First-principles data

Task: estimate the DFT-r2SCAN result for WMgN2 in R3m, rhombohedral.
Answer: theoretical band gap 1.25 eV

Task: estimate the DFT-HSE06 result for In2Se (indium(I) selenide) in P6_3/mmc, hexagonal.
Answer: theoretical band gap 0.00 eV

Q: What does DFT-r2SCAN give for ZrHf2BaN4 in R-3m, rhombohedral?
A: The theoretical band gap is 0.00 eV.

Task: estimate the DFT-HSE06 result for MnGeO4 in P4/m, tetragonal.
Answer: theoretical band gap 3.40 eV

Task: estimate the DFT-HSE06 result for Cu2AlO5B ludwigite.
Answer: theoretical band gap 3.85 eV

Task: estimate the DFT-HSE06 result for Al2Ga2Rh2Mn in R-3m, rhombohedral.
Answer: theoretical band gap 0.00 eV

Task: estimate the DD-r²SCANH with spin-orbit coupling result for Na2Lu4Si8PN17 in Cm.
Answer: theoretical band gap 4.47 eV

Q: What does DFT-r2SCAN give for ThMgAu2Al in P4/nmm?
A: The theoretical band gap is 0.00 eV.